DFT (r2SCAN) predicts that interstitial C in amorphous Al0.25Hf0.125O0.625 (mean over sites) (remark: the same calculation in HSE06 failed its lab check; a learned potential made the glass) has a (4+/3+) CTL above the VBM of 2.32 eV, a (3+/2+) CTL above the VBM of 0.82 eV, a (2+/1+) CTL above the VBM of 2.76 eV, a (1+/0) CTL above the VBM of 2.69 eV, a (0/1−) CTL above the VBM of 2.73 eV and a (1−/2−) CTL above the VBM of 2.94 eV.